r²SCAN+rVV10 predicts that interstitial O in Cd3BeSe4 (P-43m) has a binding energy for single-O insertion of 0.87 eV, a volume change on inserting one O atom of 12.2 Å3 and a change in total magnetic moment of the cell on adding one O atom of 0.00 μB.